Calculated properties

Calculations on C6H8CaO7 in C2/m with r²SCAN+rVV10 yield a Vzz(Ca) of 1.36 ×10²¹ V/m², a ηQ(Ca) of 0.49, a magnitude of the Ca quadrupole coupling constant of 1.34 MHz and a highest Ca NQR frequency of 0.280 MHz.
Calculations on HoRh2Ge2 in I4/mmm with DFT (r2SCAN) yield a Vzz(Rh) of -1.71 ×10²¹ V/m², a ηQ(Rh) of 0.00, a Vzz(Ge) of 3.39 ×10²¹ V/m², a ηQ(Ge) of 0.00, a magnitude of the Ge quadrupole coupling constant of 16.1 MHz and a highest Ge NQR frequency of 2.68 MHz.
Calculations on Pd4RhFe3 in Pmma with DFT (r2SCAN) yield a Vzz(Rh) of -3.67 ×10²¹ V/m² and a ηQ(Rh) of 0.48.
Calculations on BaCa3S4 in P63/mmc with r²SCAN+rVV10 yield a Vzz(Ba) of -14.6 ×10²¹ V/m², a ηQ(Ba) of 0.00, a magnitude of the Ba quadrupole coupling constant of 83.4 MHz and a highest Ba NQR frequency of 41.7 MHz.